{"formula": "orthorhombic TaInBa₄O₈", "sg": "Cmmm", "case": "conduction electrons", "xc": "HSE06 + SOC", "S at carrier concentration 1e+18 cm⁻³ and T = 600 K [uV/K]": -572, "S at carrier concentration 1e+19 cm⁻³ and T = 600 K [uV/K]": -377, "S at carrier concentration 1e+20 cm⁻³ and T = 600 K [uV/K]": -204, "S at carrier concentration 1e+21 cm⁻³ and T = 600 K [uV/K]": -81}
{"formula": "rhombohedral CsICl₂", "sg": "R3̄m", "case": "conduction electrons", "xc": "HSE06 + SOC", "S at carrier concentration 1e+18 cm⁻³ and T = 600 K [uV/K]": -748, "S at carrier concentration 1e+19 cm⁻³ and T = 600 K [uV/K]": -550, "S at carrier concentration 1e+20 cm⁻³ and T = 600 K [uV/K]": -355, "S at carrier concentration 1e+21 cm⁻³ and T = 600 K [uV/K]": -176}
{"formula": "orthorhombic Cu₂BaSiS₄", "sg": "I222", "case": "p-type carriers", "xc": "r2SCAN + SOC", "S at carrier concentration 1e+18 cm⁻³ and T = 600 K [uV/K]": 531, "S at carrier concentration 1e+19 cm⁻³ and T = 600 K [uV/K]": 335, "S at carrier concentration 1e+20 cm⁻³ and T = 600 K [uV/K]": 154, "S at carrier concentration 1e+21 cm⁻³ and T = 600 K [uV/K]": 43}
{"formula": "Mo3Te2Se2S2", "sg": "P3m1", "case": "electrons", "xc": "r2SCAN + SOC", "remark": "The undoped crystal's own electrons and holes change the coefficient by 10 μV/K or more up to 10²⁰ per cm³ at 300 K, up to 10²⁰ at 600 K and up to 10²⁰ at 900 K, and the second set's often at heavier doping and lower temperature too. Those values, of which some even have their sign reversed, hang on the overlap, and on giving electrons and holes the same relaxation time. r2SCAN can close a real gap. HSE06 gives these bands no gap", "S at carrier concentration 1e+18 cm⁻³ and T = 600 K [uV/K]": 10, "S at carrier concentration 1e+19 cm⁻³ and T = 600 K [uV/K]": 8, "S at carrier concentration 1e+20 cm⁻³ and T = 600 K [uV/K]": -14, "S at carrier concentration 1e+21 cm⁻³ and T = 600 K [uV/K]": -22}